Q: What does PBE give for GdB6 (Pm-3m)?
A: The bulk modulus B_0 is 169 GPa.
As measured, it has a bulk modulus of 190 GPa (single crystal, 298 K, X-ray compression).

Q: What does r²SCANh give for ferrite (Fe)?
A: The bulk modulus B_0 is 176 GPa.
As measured, it has a bulk modulus of 160 GPa (approximate value).